Calculated properties

Compound & Space group & Case & Functional & Remark & Result \\
\hline
InO$_{6}$RhSr$_{3}$ & R-3c & $\mathrm{Mg_{In}}$ & r2SCAN with HSE06 band edges & further charges may be stable & zero-phonon line (ZPL) for electron capture at q = 0 2.36 eV; reorganization energy for electron capture by the q = 0 defect 0.69 eV; mean phonon energy of the q → q − 1 electron-capture transition with q = 0 62 meV; lower bound on the Huang–Rhys factor S for electron capture in charge state 0 11.1; classical nonradiative multiphonon (NMP) barrier for electron capture in charge state 0 1.01 eV; PL peak position for radiative electron capture by the 0 charge state 1.67 eV \\
MgPd2Sb & Fm-3m & dilute Pt solute & DFT (r2SCAN) & it replaces Pd; with a chemical potential of -0.49 eV for the replaced atom & solution enthalpy referenced to the pure solute element -0.35 eV \\
Cl$_{2}$Cu$_{2}$O$_{5}$Te$_{2}$ & P-4 & (110) facet, top layer O, then Cl, from the bulk band edges & hybrid DFT (HSE06) & - & electron affinity χ 4.05 eV \\
ZnMn2Te4 & Fd-3m & (100) surface, ending in half a plane of Zn over 2 Te & r2SCAN+rVV10 & - & surface energy averaged over both terminations 0.47 J/m^2; mean tensile surface stress averaged over in-plane directions 1.3 N/m \\
Ag2RhF6 & P42/mnm & neutral F vacancy, site 4f at 0.27 0.27 0, F-rich & DFT (r2SCAN) & - & energy of formation 3.04 eV \\
CsAgHfTe3 & P21/m & Tb on Ag's site & r2SCAN+rVV10 with HSE06 band edges & further charges may be stable & zero-phonon line (ZPL) for electron capture at q = +2 0.40 eV; reorganization energy for electron capture by the q = +2 defect 0.20 eV; mean phonon energy of the q → q − 1 electron-capture transition with q = +2 8 meV; lower bound on the Huang–Rhys factor S for electron capture in charge state +2 26.4; classical nonradiative multiphonon (NMP) barrier for electron capture in charge state +2 0.05 eV \\
MnSe$_{2}$Zr$_{6}$ & P-62m & (11-20) facet, top layer 2 Zr, then MnSe$_{2}$ & DFT (r2SCAN) & - & E$_{vac}$ − E$_{F}$ 2.98 eV \\
galena (PbS) & - & - & r2SCAN+rVV10 & - & distance between the nearest lead and sulfur atoms 2.97 Å \\
ErPm$_{2}$Te$_{6}$Tl$_{3}$ & C2/m & - & r2SCAN+rVV10 & 4f levels left out & calculated band gap 0.71 eV \\
BiCa$_{2}$O$_{6}$V & Cmc2$_{1}$ & $\mathrm{La_{Ca}}$ & r2SCAN with HSE06 band edges & - & number of unpaired spins in charge state +1 0.00; number of unpaired spins in charge state 0 1 \\
Ca2MnGaO5 & Ima2 & neutral Ga vacancy, Ga-rich & r2SCAN+U & - & E$_{f}$ (unrelaxed) 8.78 eV; net magnetic moment change Δμ -3 μ_B \\
Mg$_{2}$S$_{3}$Zn & Cc & $\mathrm{v_{Mg}}$, 4a (0, 0.08, 0) & r2SCAN with HSE06 band edges & further charges may be stable & (+3/+2) triple donor level above the valence band 0.41 eV; (+3/+2) triple donor level below the conduction band 3.69 eV; (+2/-1) transition level above the valence band 0.97 eV; (+2/-1) transition level below the conduction band 3.13 eV; (-1/-2) double acceptor level above the valence band 2.14 eV; (-1/-2) double acceptor level below the conduction band 1.96 eV \\